Simulation summary

r2SCAN+D4 gives Nb2OCl7 in Cm, #8 a net spin moment of 0.0 μB per atom. r2SCAN gives TaRe2Al in Fm-3m, #225 a net spin moment of 0.0 μB per atom.